{"formula": "BaIn₂O₂", "sg": "I4₁/amd, tetragonal", "xc": "HSE06", "softest optical mode frequency at q = 0 (negative if unstable) [1/cm]": -305.3}
{"formula": "ordered Sr₂In₀.₅Ga₂.₅Si", "sg": "Imm2, orthorhombic", "xc": "PET-OMat-S (machine-learned potential)", "softest optical mode frequency at q = 0 (negative if unstable) [1/cm]": -59.09}
{"formula": "Nb₅Ni", "sg": "Cmmm, orthorhombic", "case": "15 GPa", "xc": "r2SCAN", "softest optical mode frequency at q = 0 (negative if unstable) [1/cm]": 112.2}
{"formula": "Ba₂SnO₄", "sg": "Pbam, orthorhombic", "xc": "HSE12", "softest optical mode frequency at q = 0 (negative if unstable) [1/cm]": 68.49}
{"formula": "Nb₃TiCN₂", "sg": "Imm2, orthorhombic", "xc": "PBEsol", "softest optical mode frequency at q = 0 (negative if unstable) [1/cm]": 163.2, "electron-phonon coupling strength λ": 0.682, "conduction-electron mean free path at 300 K [nm]": 3.002}
{"formula": "CsRbPdCl₄", "sg": "Pmmm, orthorhombic", "xc": "r2SCAN", "softest optical mode frequency at q = 0 (negative if unstable) [1/cm]": 55.96}
{"formula": "Sr2AgSi", "sg": "Amm2", "xc": "PBEsol", "softest optical mode frequency at q = 0 (negative if unstable) [1/cm]": 70.62, "electron-phonon coupling strength λ": 0.292, "conduction-electron mean free path at 300 K [nm]": 6.209}
{"formula": "ordered Ga₂P₀.₅Sb₀.₅Bi", "sg": "R3m, rhombohedral", "xc": "r2SCAN", "softest optical mode frequency at q = 0 (negative if unstable) [1/cm]": 29.64}
{"formula": "Sr2CN2F2", "sg": "P-3m1", "xc": "optB88-vdW", "softest optical mode frequency at q = 0 (negative if unstable) [1/cm]": 68.10}
{"formula": "RbYSSe", "sg": "R3m", "xc": "r2SCAN", "softest optical mode frequency at q = 0 (negative if unstable) [1/cm]": 74.72}
{"formula": "BaCa2As2", "sg": "P-3m1", "xc": "PBEsol", "softest optical mode frequency at q = 0 (negative if unstable) [1/cm]": 76.25, "orientationally averaged electronic relative permittivity εr,∞": 7.576, "direction-averaged n(0)": 2.752}
{"formula": "K5CuSbAs", "sg": "R3m", "xc": "PBEsol", "softest optical mode frequency at q = 0 (negative if unstable) [1/cm]": 41.97}
{"formula": "ordered In₀.₆Al₀.₄P₀.₄As₀.₆", "sg": "Imm2, orthorhombic", "case": "[100], [001] shear strain component = +4.5%", "xc": "PBEsol", "softest optical mode frequency at q = 0 (negative if unstable) [1/cm]": 44.13}
{"formula": "LuScZnIn", "sg": "I4/mmm, tetragonal", "xc": "PBEsol", "softest optical mode frequency at q = 0 (negative if unstable) [1/cm]": 72.35}
{"formula": "Zn₂Sb₂O₇", "sg": "C2/c, monoclinic", "xc": "PBEsol", "softest optical mode frequency at q = 0 (negative if unstable) [1/cm]": 38.25, "orientationally averaged electronic relative permittivity εr,∞": 4.080, "direction-averaged n(0)": 2.020}
{"formula": "Cu₂HgSnS₂Te₂", "sg": "Fmm2, orthorhombic", "xc": "PBEsol", "softest optical mode frequency at q = 0 (negative if unstable) [1/cm]": 32.71}
{"formula": "ordered Ga₀.₆Al₀.₄As₀.₂Sb₀.₈", "sg": "R3m, rhombohedral", "case": "-1.6% uniaxial strain parallel to [0001]", "xc": "PBEsol", "softest optical mode frequency at q = 0 (negative if unstable) [1/cm]": 32.27}
{"formula": "ordered W₀.₅Mo₀.₅Si₀.₅Ge₁.₅", "sg": "Cm, monoclinic", "case": "uniaxially strained by +1% along [100], zero transverse strain", "xc": "r2SCAN", "softest optical mode frequency at q = 0 (negative if unstable) [1/cm]": 120.6}
{"formula": "LiZn₂InSe₄", "sg": "I-42m, tetragonal", "xc": "HISS", "softest optical mode frequency at q = 0 (negative if unstable) [1/cm]": 73.01}
{"formula": "ordered In₀.₂₅Ga₀.₇₅P₀.₇₅As₀.₂₅", "sg": "Amm2, orthorhombic", "xc": "HSE06", "softest optical mode frequency at q = 0 (negative if unstable) [1/cm]": 63.03}
{"formula": "TiAs₂S₆", "sg": "R3, rhombohedral", "case": "biaxially strained by +0.75% in the (0001) plane", "xc": "HSE06+D3", "softest optical mode frequency at q = 0 (negative if unstable) [1/cm]": 96.59}
{"formula": "ordered BaMg₀.₅Cd₀.₅Zn₂Au₂", "sg": "C2/m, monoclinic", "case": "constrained to the Ba₂MgInAu₄Zn₄ lattice", "xc": "r2SCAN", "softest optical mode frequency at q = 0 (negative if unstable) [1/cm]": 43.84}
{"formula": "ordered Hf₀.₅Zr₀.₅Se₁.₅Te₀.₅", "sg": "P3m1, trigonal", "case": "biaxially strained by -1% in the (0001) plane", "xc": "r2SCAN+rVV10", "softest optical mode frequency at q = 0 (negative if unstable) [1/cm]": 22.93}
{"formula": "NaCaAt₃", "sg": "P6₃/mmc, hexagonal", "case": "3 GPa", "xc": "GAM", "softest optical mode frequency at q = 0 (negative if unstable) [1/cm]": -68.32, "orientationally averaged electronic relative permittivity εr,∞": 4.355, "direction-averaged n(0)": 2.087, "birefringence (ne − no)": -0.075}